DFT results

Q: What does DFT-PBEsol give for LuNi2Al (Fm-3m)?
A: The V/N is 14.4 Å3/atom.